At the r²SCAN level, Au3KCs3 [C2/m] shows a DOS at the Fermi level (SOC included) of 0.30 per eV per atom.
According to r²SCAN, Ga3Zn3Pd2Rh [P-62m] has a plasma energy of 5.67 eV, a r.m.s. Fermi speed of 6.13 ×10⁵ m/s, a figure of merit ρ_0λ of 11.4 ×10⁻¹⁶ Ω m², a smallest intraband plasma frequency of 4.84 eV, a maximum plasma frequency of 6.05 eV and a resistivity–mean free path product along the best axis of 11.2 ×10⁻¹⁶ Ω m².
At the r²SCAN level, Co2MgSc2 [Immm] shows a first-neighbor distance r(Co–Co) of 2.19 angstrom, a shortest Mg–Co bond length of 2.63 angstrom and a shortest Sc–Co bond length of 2.74 angstrom.
According to r²SCAN, InMnLaS3 [Pnma] has a largest sphere-integrated spin magnetic moment of 4.05 Bohr magnetons and a stabilization energy of the best altermagnetic state over the best competing magnetic state of -55 meV per magnetic atom.